GW (G0W0 from PBE) run on Ca2TlIO6 (R3) finished: calculated E_g (direct) = 4.196 eV
rMS-RPBEl run on AgCuAl2O4 (P-6m2), +1% biaxial strain in the (0001) plane, other dimensions held finished: calculated E_g (direct) = 2.107 eV
rev-vdW-DF2 run on Sb2SnSe5 (P1), -2.4% biaxial strain in the (001) plane, other dimensions held finished: calculated E_g (direct) = 1.292 eV
r2SCAN run on Sc3In2YN6 (P2/m) finished: calculated E_g (direct) = 1.199 eV